First-principles data

According to r2SCAN+U, TmCoO3 (Pnma) (at 300 K) has an upper cut-off frequency enclosing 50% of the integrated spectral thermal conductivity κ(ω) for 100 nm grains of 90 1/cm and an upper cut-off frequency enclosing 90% of the integrated spectral thermal conductivity κ(ω) for 100 nm grains of 316 1/cm.

At the r2SCAN+rVV10 level, Mg2P2Se6 (C2/m) (600 K) shows an upper cut-off frequency enclosing 50% of the integrated spectral thermal conductivity κ(ω) for 100 nm grains of 48 1/cm and an upper cut-off frequency enclosing 90% of the integrated spectral thermal conductivity κ(ω) for 100 nm grains of 95 1/cm.

According to DFT-r2SCAN, Sr3CaIr2O9 (P21/c) (at 300 K) has an upper cut-off frequency enclosing 50% of the integrated spectral thermal conductivity κ(ω) for 100 nm grains of 54 1/cm and an upper cut-off frequency enclosing 90% of the integrated spectral thermal conductivity κ(ω) for 100 nm grains of 124 1/cm.

At the DFT-r2SCAN level, Sc3InS6 (R3) (300 K) shows an upper cut-off frequency enclosing 50% of the integrated spectral thermal conductivity κ(ω) for 100 nm grains of 58 1/cm and an upper cut-off frequency enclosing 90% of the integrated spectral thermal conductivity κ(ω) for 100 nm grains of 201 1/cm.

According to DFT-r2SCAN, CoInCr4Se8 (F-43m) (600 K) has an upper cut-off frequency enclosing 50% of the integrated spectral thermal conductivity κ(ω) for 100 nm grains of 49 1/cm and an upper cut-off frequency enclosing 90% of the integrated spectral thermal conductivity κ(ω) for 100 nm grains of 137 1/cm.

At the r2SCAN+U level, Y2Ni2O7 (Fd-3m) (at 600 K) shows an upper cut-off frequency enclosing 50% of the integrated spectral thermal conductivity κ(ω) for 100 nm grains of 106 1/cm and an upper cut-off frequency enclosing 90% of the integrated spectral thermal conductivity κ(ω) for 100 nm grains of 337 1/cm.

At the DFT-r2SCAN level, Sr2CrPaS6 (P21/c) (300 K) shows an upper cut-off frequency enclosing 50% of the integrated spectral thermal conductivity κ(ω) for 100 nm grains of 48 1/cm and an upper cut-off frequency enclosing 90% of the integrated spectral thermal conductivity κ(ω) for 100 nm grains of 118 1/cm.

At the DFT-r2SCAN level, Sr3LaNb3O12 (R3) (at 300 K) shows an upper cut-off frequency enclosing 50% of the integrated spectral thermal conductivity κ(ω) for 100 nm grains of 62 1/cm and an upper cut-off frequency enclosing 90% of the integrated spectral thermal conductivity κ(ω) for 100 nm grains of 201 1/cm.

According to r2SCAN+rVV10, GeSbTe3 (R-3) (at 300 K) has an upper cut-off frequency enclosing 50% of the integrated spectral thermal conductivity κ(ω) for 100 nm grains of 31 1/cm and an upper cut-off frequency enclosing 90% of the integrated spectral thermal conductivity κ(ω) for 100 nm grains of 77 1/cm.

At the DFT-r2SCAN level, Hf2TiPt4Sb4 (I-42m) (at 600 K) shows an upper cut-off frequency enclosing 50% of the integrated spectral thermal conductivity κ(ω) for 100 nm grains of 53 1/cm and an upper cut-off frequency enclosing 90% of the integrated spectral thermal conductivity κ(ω) for 100 nm grains of 105 1/cm.

According to r2SCAN+rVV10, Ba2CaIn2P4 (C2/m) (at 300 K) has an upper cut-off frequency enclosing 50% of the integrated spectral thermal conductivity κ(ω) for 100 nm grains of 53 1/cm and an upper cut-off frequency enclosing 90% of the integrated spectral thermal conductivity κ(ω) for 100 nm grains of 156 1/cm.

At the r2SCAN+rVV10 level, Ge2S5 (P-1) (300 K) shows an upper cut-off frequency enclosing 50% of the integrated spectral thermal conductivity κ(ω) for 100 nm grains of 27 1/cm and an upper cut-off frequency enclosing 90% of the integrated spectral thermal conductivity κ(ω) for 100 nm grains of 107 1/cm.

At the DFT-r2SCAN level, ordered Mg0.5Hg0.5O (C2/c) (600 K) shows an upper cut-off frequency enclosing 50% of the integrated spectral thermal conductivity κ(ω) for 100 nm grains of 82 1/cm and an upper cut-off frequency enclosing 90% of the integrated spectral thermal conductivity κ(ω) for 100 nm grains of 230 1/cm.

According to DFT-r2SCAN, SmBi2O4I (P4/mmm) (300 K) has an upper cut-off frequency enclosing 50% of the integrated spectral thermal conductivity κ(ω) for 100 nm grains of 71 1/cm and an upper cut-off frequency enclosing 90% of the integrated spectral thermal conductivity κ(ω) for 100 nm grains of 295 1/cm.

According to r2SCAN+rVV10, Sr5SeS4 (C2/m) (at 300 K) has an upper cut-off frequency enclosing 50% of the integrated spectral thermal conductivity κ(ω) for 100 nm grains of 76 1/cm and an upper cut-off frequency enclosing 90% of the integrated spectral thermal conductivity κ(ω) for 100 nm grains of 135 1/cm.

According to r2SCAN+U, CaVF4 (I41md) (300 K) has an upper cut-off frequency enclosing 50% of the integrated spectral thermal conductivity κ(ω) for 100 nm grains of 94 1/cm and an upper cut-off frequency enclosing 90% of the integrated spectral thermal conductivity κ(ω) for 100 nm grains of 226 1/cm.

At the DFT-r2SCAN level, Ta2Ir2GaSb (I-42d) (at 300 K) shows an upper cut-off frequency enclosing 50% of the integrated spectral thermal conductivity κ(ω) for 100 nm grains of 89 1/cm and an upper cut-off frequency enclosing 90% of the integrated spectral thermal conductivity κ(ω) for 100 nm grains of 149 1/cm.

At the DFT-r2SCAN level, Ba3LaRuIrO9 (P63mc) (300 K) shows an upper cut-off frequency enclosing 50% of the integrated spectral thermal conductivity κ(ω) for 100 nm grains of 58 1/cm and an upper cut-off frequency enclosing 90% of the integrated spectral thermal conductivity κ(ω) for 100 nm grains of 286 1/cm.

According to DFT-r2SCAN, SrGe(PO4)2 (C2/c) (600 K) has an upper cut-off frequency enclosing 50% of the integrated spectral thermal conductivity κ(ω) for 100 nm grains of 81 1/cm and an upper cut-off frequency enclosing 90% of the integrated spectral thermal conductivity κ(ω) for 100 nm grains of 453 1/cm.

At the r2SCAN+U level, MnVF4 (Cmmm) (300 K) shows an upper cut-off frequency enclosing 50% of the integrated spectral thermal conductivity κ(ω) for 100 nm grains of 102 1/cm and an upper cut-off frequency enclosing 90% of the integrated spectral thermal conductivity κ(ω) for 100 nm grains of 226 1/cm.

According to r2SCAN+rVV10, Ba4In2Te2S5 (P4/mbm) (300 K) has an upper cut-off frequency enclosing 50% of the integrated spectral thermal conductivity κ(ω) for 100 nm grains of 39 1/cm and an upper cut-off frequency enclosing 90% of the integrated spectral thermal conductivity κ(ω) for 100 nm grains of 98 1/cm.

At the DFT-r2SCAN level, SrBe3O4 (P-62c) (at 300 K) shows an upper cut-off frequency enclosing 50% of the integrated spectral thermal conductivity κ(ω) for 100 nm grains of 241 1/cm and an upper cut-off frequency enclosing 90% of the integrated spectral thermal conductivity κ(ω) for 100 nm grains of 587 1/cm.

At the DFT-r2SCAN level, CuScS2 (P3m1) (600 K) shows an upper cut-off frequency enclosing 50% of the integrated spectral thermal conductivity κ(ω) for 100 nm grains of 61 1/cm and an upper cut-off frequency enclosing 90% of the integrated spectral thermal conductivity κ(ω) for 100 nm grains of 178 1/cm.

At the r2SCAN+rVV10 level, Cu3Mg(OH)6Cl2 (P-3m1) (at 300 K) shows an upper cut-off frequency enclosing 50% of the integrated spectral thermal conductivity κ(ω) for 100 nm grains of 75 1/cm and an upper cut-off frequency enclosing 90% of the integrated spectral thermal conductivity κ(ω) for 100 nm grains of 191 1/cm.

At the DFT-r2SCAN level, KSmP2S6 (P21) (600 K) shows an upper cut-off frequency enclosing 50% of the integrated spectral thermal conductivity κ(ω) for 100 nm grains of 32 1/cm and an upper cut-off frequency enclosing 90% of the integrated spectral thermal conductivity κ(ω) for 100 nm grains of 66 1/cm.

According to DFT-r2SCAN, ScWN3 (P21/m) (at 300 K) has an upper cut-off frequency enclosing 50% of the integrated spectral thermal conductivity κ(ω) for 100 nm grains of 101 1/cm and an upper cut-off frequency enclosing 90% of the integrated spectral thermal conductivity κ(ω) for 100 nm grains of 306 1/cm.

According to r2SCAN+rVV10, ZrNBr (Pmmn) (at 300 K) has an upper cut-off frequency enclosing 50% of the integrated spectral thermal conductivity κ(ω) for 100 nm grains of 118 1/cm and an upper cut-off frequency enclosing 90% of the integrated spectral thermal conductivity κ(ω) for 100 nm grains of 511 1/cm.

According to DFT-r2SCAN, Zn5TeSe4 (I-4m2) (at 600 K) has an upper cut-off frequency enclosing 50% of the integrated spectral thermal conductivity κ(ω) for 100 nm grains of 57 1/cm and an upper cut-off frequency enclosing 90% of the integrated spectral thermal conductivity κ(ω) for 100 nm grains of 111 1/cm.

According to DFT-r2SCAN, CaZn2Ti2O7 (Imm2) (300 K) has an upper cut-off frequency enclosing 50% of the integrated spectral thermal conductivity κ(ω) for 100 nm grains of 88 1/cm and an upper cut-off frequency enclosing 90% of the integrated spectral thermal conductivity κ(ω) for 100 nm grains of 301 1/cm.

According to DFT-r2SCAN, Ca3Cu2Zn2As4 (P-3m1) (300 K) has an upper cut-off frequency enclosing 50% of the integrated spectral thermal conductivity κ(ω) for 100 nm grains of 71 1/cm and an upper cut-off frequency enclosing 90% of the integrated spectral thermal conductivity κ(ω) for 100 nm grains of 138 1/cm.

At the DFT-r2SCAN level, ErScS3 (Pnma) (600 K) shows an upper cut-off frequency enclosing 50% of the integrated spectral thermal conductivity κ(ω) for 100 nm grains of 59 1/cm and an upper cut-off frequency enclosing 90% of the integrated spectral thermal conductivity κ(ω) for 100 nm grains of 270 1/cm.

According to r2SCAN+rVV10, BaZn2As2 (Fddd) (300 K) has an upper cut-off frequency enclosing 50% of the integrated spectral thermal conductivity κ(ω) for 100 nm grains of 44 1/cm and an upper cut-off frequency enclosing 90% of the integrated spectral thermal conductivity κ(ω) for 100 nm grains of 114 1/cm.